Ge1 N8 Si5 (I4̄), neutral germanium antisite on the silicon site (Ge_Si) (site 2 of 2), supercell size: 28 atoms, reference: pure elements by PBE+D2 (remark: doubtful: it includes the strain energy of another functional's geometry) -> formation energy 2.38 eV
2H-molybdenum diselenide, neutral hydrogen in an interstitial position (Hᵢ), supercell of 24 atoms, under selenium-rich conditions by LDA (remark: doubtful: it includes the strain energy of another functional's geometry) -> formation energy 0.84 eV
ZrCuSiP (P4/nmm), neutral Si vacancy, 32-atom cell, from the pure elements by PBE (remark: doubtful: it includes the strain energy of another functional's geometry) -> formation energy 1.81 eV
Nb1 Si4 Ti3 (Pmmm), neutral silicon vacancy (V_Si) (site 1 of 2), 32-atom supercell, +1% in-plane biaxial strain, (001)-oriented in the ordered crystal's frame, pure-element reservoirs by PBE (remark: doubtful: it includes the strain energy of another functional's geometry) -> formation energy 1.79 eV
Al3 Co1 Ir1 Ni1 (P4mm), neutral cobalt vacancy (V_Co), supercell size: 24 atoms, reference: pure elements by PBEsol -> formation energy 1.14 eV
1T'-TaTe2 (C2/m), neutral Te vacancy (site 1 of 3), 27-atom cell, Te-rich by MACE-MPA-0 (machine-learned potential) (remark: doubtful: it includes the strain energy of another functional's geometry) -> formation energy 2.05 eV
Mo2SSe3 (P-6m2), neutral Se vacancy (site 2 of 3), 36-atom cell, from the pure elements by PBE+D3(BJ) -> formation energy 2.93 eV
Ag1 Pt2 Zn1 (Pmmm), neutral hydrogen in an interstitial position (Hᵢ), +1% equibiaxial strain parallel to (100) ({100} of the underlying tetragonal lattice), 32-atom simulation cell, pure elements as reservoirs by PET-MAD-S 1.6 (machine-learned potential) -> formation energy 0.10 eV
Bi1 Sb3 Se3 Te3, neutral selenium vacancy (V_Se) (next to 2 Bi and 4 Sb) in a sheet, supercell size: 20 atoms, reference: pure elements by r2SCAN+D4 (remark: doubtful: it includes the strain energy of another functional's geometry) -> formation energy 2.05 eV
As4 B1 Ga3 (P4̄3m), neutral boron interstitial (Bᵢ), supercell size: 32 atoms, reference: pure elements by PBE -> formation energy 2.44 eV
ScAl3C3 (P63/mmc), neutral Al vacancy (3-fold site), 42-atom cell, from the pure elements by PBEsol -> formation energy 5.79 eV
Cd2SiMoO7 (Cm), neutral O vacancy (site 5 of 5), 33-atom cell, from the pure elements by r2SCAN (remark: doubtful: it includes the strain energy of another functional's geometry) -> formation energy 4.41 eV